Computed values

Q: What does HISS give for a Ga vacancy near the interface of Al2O3 on As-terminated In0.5Ga0.5As(001) (8.4 Å into the In0.5Ga0.5As from interface 2, the lower As-terminated (001) face of In0.5Ga0.5As against Al2O3, at a site bonded to 4 As) (remark: one site in one model; the defect moves or rebonds away from this site; not converged with the cell's size; the same calculation in HSE06 missed its lab check)?
A: The transition level above valence band of In0.5Ga0.5As (+1/-3) is 0.76 eV.

Task: estimate the HSE06 result for In_P near the interface of pseudomorphic In<sub>0.5</sub>Ga<sub>0.5</sub>As on InP(001) (5.2 Å into the InP from interface 1, at a site bonded to 4 In) (remark: one site in one model; one charge is only metastable; not converged with the cell's size; this method missed its lab check).
Answer: transition level above valence band of In0.5Ga0.5As (+2/+1) -0.21 eV, transition level below conduction band of In0.5Ga0.5As (+2/+1) 0.72 eV, transition level above valence band of InP (+2/+1) 0.25 eV and transition level below conduction band of InP (+2/+1) 1.07 eV